PBE+D3(BJ) run on GaSBr (Pmmn) finished: Voigt–Reuss–Hill shear modulus = 20.47 GPa, Young's modulus E in the Hill approximation = 49.19 GPa, Hill-averaged Poisson ratio = 0.202
MACE-MPA-0 (machine-learned potential) run on CoPt3Ge2Si2 (Pm) finished: Voigt–Reuss–Hill shear modulus = 63.78 GPa, Young's modulus E in the Hill approximation = 170.4 GPa, Hill-averaged Poisson ratio = 0.336, polycrystalline longitudinal elastic wave velocity vl = 4.705 km/s, transverse sound velocity vt of the polycrystalline aggregate = 2.340 km/s, Debye temperature from elastic constants = 316.5 K
DFT (r2SCAN) run on SnS (Fm-3m), on the lattice of PbS finished: Voigt–Reuss–Hill shear modulus = 28.87 GPa, Young's modulus E in the Hill approximation = 70.29 GPa, elastic stiffness coefficient c11 = 97.90 GPa, elastic stiffness coefficient c12 = 13.23 GPa, elastic stiffness coefficient c44 = 22.25 GPa, Hill-averaged Poisson ratio = 0.217 [experiment: unstrained SnS (Pnma): shear modulus 14.5 GPa (ultrasonic pulse echo), Young's modulus 39.6 GPa (ultrasonic pulse echo), Poisson's ratio 0.37 (ultrasonic pulse echo)]
PET-MAD-S 1.6 (machine-learned potential) run on MgZn5S3Se3 (P3m1) finished: Voigt–Reuss–Hill shear modulus = 28.65 GPa, Young's modulus E in the Hill approximation = 74.86 GPa, elastic stiffness coefficient c11 = 106.0 GPa, elastic stiffness coefficient c12 = 48.27 GPa, elastic stiffness coefficient c13 = 38.27 GPa, elastic stiffness coefficient c33 = 119.5 GPa
DFT (PBEsol) run on Li2TaNbO6 (Pmm2) finished: Voigt–Reuss–Hill shear modulus = 70.32 GPa, Young's modulus E in the Hill approximation = 181.1 GPa, Hill-averaged Poisson ratio = 0.288, polycrystalline longitudinal elastic wave velocity vl = 6.761 km/s, transverse sound velocity vt of the polycrystalline aggregate = 3.690 km/s
DFT (PBEsol) run on cubic perovskite cesium zinc trifluoride finished: Voigt–Reuss–Hill shear modulus = 35.64 GPa, Young's modulus E in the Hill approximation = 92.53 GPa, elastic stiffness coefficient c11 = 112.1 GPa, elastic stiffness coefficient c12 = 58.64 GPa, elastic stiffness coefficient c44 = 43.21 GPa
PET-OMat-S (machine-learned potential) run on ordered Ga0.625Sc0.375N (P3m1) finished: Voigt–Reuss–Hill shear modulus = 67.12 GPa, Young's modulus E in the Hill approximation = 175.1 GPa, elastic stiffness coefficient c11 = 257.8 GPa, elastic stiffness coefficient c12 = 100.2 GPa, elastic stiffness coefficient c13 = 94.28 GPa, elastic stiffness coefficient c33 = 250.6 GPa
MACE-MPA-0 (machine-learned potential) run on Hf3AlC2 MAX phase (P63/mmc) finished: Voigt–Reuss–Hill shear modulus = 117.3 GPa, Young's modulus E in the Hill approximation = 288.1 GPa, elastic stiffness coefficient c11 = 348.2 GPa, elastic stiffness coefficient c12 = 96.17 GPa, elastic stiffness coefficient c13 = 95.58 GPa, elastic stiffness coefficient c33 = 316.3 GPa
MACE-MPA-0 (machine-learned potential) run on Sc2InGaSe6 (P-6m2) finished: Voigt–Reuss–Hill shear modulus = 12.87 GPa, Young's modulus E in the Hill approximation = 35.81 GPa, elastic stiffness coefficient c11 = 73.97 GPa, elastic stiffness coefficient c12 = 61.83 GPa, elastic stiffness coefficient c13 = 40.24 GPa, elastic stiffness coefficient c33 = 69.58 GPa
DFT (PBEsol) run on wurtzite CdTe (P63mc) finished: Voigt–Reuss–Hill shear modulus = 13.80 GPa, Young's modulus E in the Hill approximation = 37.32 GPa, elastic stiffness coefficient c11 = 61.14 GPa, elastic stiffness coefficient c12 = 35.10 GPa, elastic stiffness coefficient c13 = 28.36 GPa [experiment: CdTe (F-43m): shear modulus 14.2 GPa; CdTe (cubic, F-43m): Young's modulus 36.52 GPa]
PET-OMat-S (machine-learned potential) run on cubic zinc selenide finished: Voigt–Reuss–Hill shear modulus = 27.72 GPa, Young's modulus E in the Hill approximation = 71.30 GPa, elastic stiffness coefficient c11 = 78.84 GPa, elastic stiffness coefficient c12 = 44.00 GPa, elastic stiffness coefficient c44 = 37.84 GPa, Hill-averaged Poisson ratio = 0.286 [experiment: shear modulus 29.1 GPa, Young's modulus 71 GPa (polycrystal), C11 85.9 GPa (298 K), C12 50.2 GPa (cubic, single crystal, 298 K), C44 40 GPa (zincblende, 298 K), Poisson's ratio 0.28 (zinc blende)]
PET-OMat-S (machine-learned potential) run on GaIn3PSb2As (Pm) finished: Voigt–Reuss–Hill shear modulus = 25.62 GPa, Young's modulus E in the Hill approximation = 64.86 GPa, Hill-averaged Poisson ratio = 0.266, Vickers hardness HV from an empirical formula = 3.869 GPa, polycrystalline longitudinal elastic wave velocity vl = 3.928 km/s, transverse sound velocity vt of the polycrystalline aggregate = 2.219 km/s
PET-OMAD-S (machine-learned potential) run on Sc3YIn2N6 (C2/m) finished: Voigt–Reuss–Hill shear modulus = 116.3 GPa, Young's modulus E in the Hill approximation = 288.5 GPa
SevenNet-l3i5 (machine-learned potential) run on Sn4HfGe3 (P3m1) finished: Voigt–Reuss–Hill shear modulus = 8.88 GPa, Young's modulus E in the Hill approximation = 25.28 GPa, elastic stiffness coefficient c11 = 64.17 GPa, elastic stiffness coefficient c12 = 41.38 GPa, elastic stiffness coefficient c13 = 52.32 GPa, elastic stiffness coefficient c33 = 101.2 GPa
PBE+D3(BJ) run on MgCu2Se2 (P-4m2) (remark: doubtful) finished: Voigt–Reuss–Hill shear modulus = 13.01 GPa, Young's modulus E in the Hill approximation = 36.87 GPa, elastic stiffness coefficient c11 = 113.3 GPa, elastic stiffness coefficient c12 = 54.37 GPa, elastic stiffness coefficient c13 = 59.34 GPa, elastic stiffness coefficient c33 = 97.99 GPa
SevenNet-l3i5 (machine-learned potential) run on ordered LaSi0.5Ge0.5 (Pmn2_1) finished: Voigt–Reuss–Hill shear modulus = 25.45 GPa, Young's modulus E in the Hill approximation = 67.23 GPa
GFN1-xTB (tight binding) run on hexagonal-diamond Ge (P63/mmc) finished: Voigt–Reuss–Hill shear modulus = 31.55 GPa, Young's modulus E in the Hill approximation = 82.28 GPa, elastic stiffness coefficient c11 = 115.8 GPa, elastic stiffness coefficient c12 = 54.57 GPa, elastic stiffness coefficient c13 = 40.20 GPa, elastic stiffness coefficient c33 = 128.1 GPa [experiment: Ge (Fd-3m): Young's modulus 131.6 GPa (isotropic aggregate from single-crystal elastic data); Ge (diamond, Fd-3m): shear modulus 56.6 GPa (isotropic polycrystal average)]
MACE-MPA-0 (machine-learned potential) run on In2GaAs3 (P3m1) finished: Voigt–Reuss–Hill shear modulus = 22.13 GPa, Young's modulus E in the Hill approximation = 58.22 GPa, elastic stiffness coefficient c11 = 87.78 GPa, elastic stiffness coefficient c12 = 37.18 GPa, elastic stiffness coefficient c13 = 30.97 GPa, elastic stiffness coefficient c33 = 99.23 GPa
PET-OMAD-S (machine-learned potential) run on Ag6InSi (P4/mmm) finished: Voigt–Reuss–Hill shear modulus = 21.06 GPa, Young's modulus E in the Hill approximation = 59.18 GPa, elastic stiffness coefficient c11 = 119.0 GPa, elastic stiffness coefficient c12 = 95.58 GPa, elastic stiffness coefficient c13 = 96.44 GPa, elastic stiffness coefficient c33 = 120.8 GPa
PET-OMAD-S (machine-learned potential) run on KLiO (I4/mmm) finished: Voigt–Reuss–Hill shear modulus = 8.52 GPa, Young's modulus E in the Hill approximation = 23.31 GPa, elastic stiffness coefficient c11 = 42.63 GPa, elastic stiffness coefficient c12 = 26.08 GPa, elastic stiffness coefficient c13 = 18.34 GPa, elastic stiffness coefficient c33 = 53.26 GPa
PET-MAD-S 1.6 (machine-learned potential) run on ZrMoN2 (P-6m2) finished: Voigt–Reuss–Hill shear modulus = 148.8 GPa, Young's modulus E in the Hill approximation = 363.6 GPa, elastic stiffness coefficient c11 = 419.1 GPa, elastic stiffness coefficient c12 = 147.0 GPa, elastic stiffness coefficient c13 = 88.19 GPa, elastic stiffness coefficient c33 = 472.3 GPa
DFT (PBEsol) run on Li3As (lithium arsenide) (P6_3/mmc) finished: Voigt–Reuss–Hill shear modulus = 32.21 GPa, Young's modulus E in the Hill approximation = 74.68 GPa, elastic stiffness coefficient c11 = 95.30 GPa, elastic stiffness coefficient c12 = 20.80 GPa, elastic stiffness coefficient c13 = 2.03 GPa
EAM (force field) run on ZrMoCu6 (Pmm2) finished: Voigt–Reuss–Hill shear modulus = 36.45 GPa, Young's modulus E in the Hill approximation = 97.16 GPa
MACE-MPA-0 (machine-learned potential) run on HgSiNP (P3m1) finished: Voigt–Reuss–Hill shear modulus = 27.31 GPa, Young's modulus E in the Hill approximation = 74.84 GPa, elastic stiffness coefficient c11 = 133.2 GPa, elastic stiffness coefficient c12 = 76.69 GPa, elastic stiffness coefficient c13 = 65.07 GPa, elastic stiffness coefficient c33 = 191.9 GPa